Computed values

PBEsol on r²SCAN geometries gives substitutional lanthanum on an tantalum site in a-TaN (arithmetic mean over sites) (remark: not checked against measurements; a learned potential made the glass; other atoms move most in some hops; some hops don't start from their lowest state; sites were chosen for an easy hop of the host's atom) a migration energy for exchange with a neighbouring Ta vacancy of 0.15 eV.
r2SCAN meta-GGA predicts that substitutional platinum on an tantalum site in a-Ta$_{4}$N$_{5}$ (arithmetic mean over sites) (remark: not checked against measurements; a learned potential made the glass; other atoms move most in some hops; some hops don't start from their lowest state; sites were chosen for an easy hop of the host's atom) has a migration energy for exchange with a neighbouring Ta vacancy of 1.32 eV.
r2SCAN meta-GGA predicts that W on Ta's site in amorphous Ru50Ta50 (mean over sites) (remark: not checked against measurements; a learned potential made the glass; only 2 sites gave a value; sites were chosen for an easy hop of the host's atom) has a migration energy for exchange with a neighbouring Ta vacancy of 1.34 eV.
RPBE on r²SCAN geometries gives Al on Ta's site in amorphous Ta50C25N25 (mean over sites) (remark: not checked against measurements; a learned potential made the glass; some hops end in hardly any well; only 2 sites gave a value; sites were chosen for an easy hop of the host's atom) a migration energy for exchange with a neighbouring Ta vacancy of 0.10 eV and a vacancy-hop activation energy relative to Ta self-diffusion (migration barrier difference minus binding energy) of -1.48 eV.
r2SCAN meta-GGA predicts that In on Ta's site in amorphous TaN (mean over sites) (remark: not checked against measurements; a learned potential made the glass; other atoms move most in some hops; only 1 site gave a value; sites were chosen for an easy hop of the host's atom) has a migration energy for exchange with a neighbouring Ta vacancy of 0.96 eV.
r2SCAN meta-GGA gives substitutional beryllium on an tantalum site in a-Ta$_{2}$N (arithmetic mean over sites) (remark: not checked against measurements; a learned potential made the glass; sites were chosen for an easy hop of the host's atom) a migration energy for exchange with a neighbouring Ta vacancy of 0.87 eV.
RPBE on r²SCAN geometries gives substitutional sodium on an tantalum site in a-Ru$_{50}$Ta$_{50}$ (arithmetic mean over sites) (remark: not checked against measurements; a learned potential made the glass; only 1 site gave a value; sites were chosen for an easy hop of the host's atom) a migration energy for exchange with a neighbouring Ta vacancy of 0.20 eV.
r2SCAN meta-GGA predicts that Ge on Ta's site in amorphous Ru50Ta50 (mean over sites) (remark: not checked against measurements; a learned potential made the glass; only 2 sites gave a value; sites were chosen for an easy hop of the host's atom) has a migration energy for exchange with a neighbouring Ta vacancy of 0.48 eV.
r2SCAN meta-GGA gives substitutional copper on an tantalum site in a-Ru$_{37}$Ta$_{37}$N$_{26}$ (arithmetic mean over sites) (remark: not checked against measurements; a learned potential made the glass; some hops don't start from their lowest state; only 2 sites gave a value; sites were chosen for an easy hop of the host's atom) a migration energy for exchange with a neighbouring Ta vacancy of 0.32 eV.
RPBE on r²SCAN geometries predicts that substitutional molybdenum on an tantalum site in a-Ta$_{4}$N$_{5}$ (arithmetic mean over sites) (remark: not checked against measurements; a learned potential made the glass; the electronic state varies in some hops; sites were chosen for an easy hop of the host's atom) has a migration energy for exchange with a neighbouring Ta vacancy of 1.05 eV and a vacancy-hop activation energy relative to Ta self-diffusion (migration barrier difference minus binding energy) of 0.39 eV.
PBEsol on r²SCAN geometries predicts that substitutional gold on an tantalum site in a-TaC (arithmetic mean over sites) (remark: not checked against measurements; a learned potential made the glass; some hops end in hardly any well; other atoms move most in some hops; some hops don't start from their lowest state; sites were chosen for an easy hop of the host's atom) has a migration energy for exchange with a neighbouring Ta vacancy of 0.34 eV.
PBEsol on r²SCAN geometries predicts that substitutional copper on an tantalum site in a-Ta$_{4}$N$_{5}$ (arithmetic mean over sites) (remark: not checked against measurements; a learned potential made the glass; only 1 site gave a value; sites were chosen for an easy hop of the host's atom) has a migration energy for exchange with a neighbouring Ta vacancy of 0.39 eV.
RPBE on r²SCAN geometries predicts that Pd on Ta's site in amorphous Ta36Si14N50 (mean over sites) (remark: not checked against measurements; a learned potential made the glass; the glass settled further at some sites; only 1 site gave a value; sites were chosen for an easy hop of the host's atom) has a migration energy for exchange with a neighbouring Ta vacancy of 0.25 eV.
RPBE on r²SCAN geometries gives Zn on Ta's site in amorphous Ta50Si20N30 (mean over sites) (remark: not checked against measurements; a learned potential made the glass; only 2 sites gave a value; sites were chosen for an easy hop of the host's atom) a migration energy for exchange with a neighbouring Ta vacancy of 0.58 eV and a vacancy-hop activation energy relative to Ta self-diffusion (migration barrier difference minus binding energy) of -1.44 eV.
RPBE on r²SCAN geometries predicts that Al on Ta's site in amorphous Ru50Ta50 (mean over sites) (remark: not checked against measurements; a learned potential made the glass; only 2 sites gave a value; sites were chosen for an easy hop of the host's atom) has a migration energy for exchange with a neighbouring Ta vacancy of 0.44 eV.
RPBE on r²SCAN geometries gives substitutional silicon on an tantalum site in a-Ta$_{2}$N (arithmetic mean over sites) (remark: not checked against measurements; a learned potential made the glass; some hops don't start from their lowest state; sites were chosen for an easy hop of the host's atom) a migration energy for exchange with a neighbouring Ta vacancy of 0.23 eV.
PBEsol on r²SCAN geometries predicts that substitutional silicon on an tantalum site in a-Ta$_{50}$C$_{25}$N$_{25}$ (arithmetic mean over sites) (remark: not checked against measurements; a learned potential made the glass; some hops don't start from their lowest state; sites were chosen for an easy hop of the host's atom) has a migration energy for exchange with a neighbouring Ta vacancy of 0.13 eV.
r2SCAN meta-GGA gives substitutional rhodium on an tantalum site in a-Ta$_{50}$N$_{32}$O$_{18}$ (arithmetic mean over sites) (remark: not checked against measurements; a learned potential made the glass; some hops end in hardly any well; sites were chosen for an easy hop of the host's atom) a migration energy for exchange with a neighbouring Ta vacancy of 2.08 eV.
PBEsol on r²SCAN geometries predicts that substitutional indium on an tantalum site in a-Ta$_{4}$N$_{5}$ (arithmetic mean over sites) (remark: not checked against measurements; a learned potential made the glass; only 1 site gave a value; sites were chosen for an easy hop of the host's atom) has a migration energy for exchange with a neighbouring Ta vacancy of 0.95 eV and a vacancy-hop activation energy relative to Ta self-diffusion (migration barrier difference minus binding energy) of 0.11 eV.
PBEsol on r²SCAN geometries predicts that substitutional lithium on an tantalum site in a-TaN (arithmetic mean over sites) (remark: not checked against measurements; a learned potential made the glass; some hops end in hardly any well; sites were chosen for an easy hop of the host's atom) has a migration energy for exchange with a neighbouring Ta vacancy of 0.16 eV.
PBEsol on r²SCAN geometries gives substitutional ruthenium on an tantalum site in a-Ta$_{50}$N$_{32}$O$_{18}$ (arithmetic mean over sites) (remark: not checked against measurements; a learned potential made the glass; the electronic state varies in some hops; sites were chosen for an easy hop of the host's atom) a migration energy for exchange with a neighbouring Ta vacancy of 1.84 eV.
r2SCAN meta-GGA predicts that Cu on Ta's site in amorphous TaB2 (mean over sites) (remark: not checked against measurements; a learned potential made the glass; some hops end in hardly any well; sites were chosen for an easy hop of the host's atom) has a migration energy for exchange with a neighbouring Ta vacancy of 0.25 eV.
r2SCAN meta-GGA gives substitutional rhodium on an tantalum site in a-TaN (arithmetic mean over sites) (remark: not checked against measurements; a learned potential made the glass; sites were chosen for an easy hop of the host's atom) a migration energy for exchange with a neighbouring Ta vacancy of 0.32 eV.
PBEsol on r²SCAN geometries predicts that Ir on Ta's site in amorphous TaB2 (mean over sites) (remark: not checked against measurements; a learned potential made the glass; sites were chosen for an easy hop of the host's atom) has a migration energy for exchange with a neighbouring Ta vacancy of 0.82 eV.